DFT results

r2SCAN+U gives CuMnO(PO4) (C2/c, No. 15) a magnetization M of 0.38 Bohr magnetons per atom.
r2SCAN+rVV10 predicts that Hg3Te2At2 (R-3m) has a magnetization M of 0.00 Bohr magnetons per atom.
r2SCAN gives pyrochlore thallium metaniobate a magnetization M of 0.00 Bohr magnetons per atom.
r2SCAN+U gives Li3Fe3TiO8 (R-3m) a magnetization M of 0.00 Bohr magnetons per atom.
r2SCAN predicts that LaCoRuSi2 (I-4m2, No. 119) has a magnetization M of 0.00 Bohr magnetons per atom.
PBE predicts that Pb2S6O6(SO4) (C2, No. 5) has a magnetization M of 0.00 Bohr magnetons per atom.
r2SCAN predicts that LiMnCo2 (Fm-3m, No. 225) has a magnetization M of 0.00 Bohr magnetons per atom.
HSEsol predicts that CsCdSb (I41md, No. 109) has a magnetization M of 0.00 Bohr magnetons per atom.
r2SCAN+rVV10 predicts that Ba2AgO2Cl (R-3m) has a magnetization M of 0.00 Bohr magnetons per atom.
r2SCAN+rVV10 gives KNa5Bi2 (R-3m, No. 166) a magnetization M of 0.00 Bohr magnetons per atom.
r2SCAN+rVV10 predicts that Cs4BiZnCl3 (P3m1, No. 156) has a magnetization M of 0.00 Bohr magnetons per atom.
r2SCAN+U gives CsBa2Fe2F11 (I4/mmm) a magnetization M of 0.00 Bohr magnetons per atom.
r2SCAN+rVV10 gives CsNbBr3 (P-6m2, No. 187) a magnetization M of 0.00 Bohr magnetons per atom.
PBE predicts that TlNi4S4 (Cmmm, No. 65) has a magnetization M of 0.00 Bohr magnetons per atom.
r2SCAN predicts that MnNi2Be (P4/mmm, No. 123) has a magnetization M of 0.00 Bohr magnetons per atom.
PBE gives CaNi3 (R-3m, No. 166) a magnetization M of 0.21 Bohr magnetons per atom.
r2SCAN gives Rb3CuO3 (P-62m, No. 189) a magnetization M of 0.00 Bohr magnetons per atom.
r2SCAN predicts that CsFeZnP2 (I-4m2, No. 119) has a magnetization M of 0.00 Bohr magnetons per atom.
r2SCAN gives CsBeCl3 (Pm-3m, No. 221) a magnetization M of 0.00 Bohr magnetons per atom.
r2SCAN gives NaCuZrS3 (Pnma, No. 62) a magnetization M of 0.00 Bohr magnetons per atom.
PBE predicts that α-lithium boronitride has a magnetization M of 0.00 Bohr magnetons per atom.
PBE gives KF2 (P4/mmm, No. 123) a magnetization M of 0.33 Bohr magnetons per atom.
r2SCAN gives ScMnB4 (P6/mmm, No. 191) a magnetization M of 0.43 Bohr magnetons per atom.
r2SCAN predicts that Ra2ScUO6 (Fm-3m, No. 225) has a magnetization M of 0.00 Bohr magnetons per atom.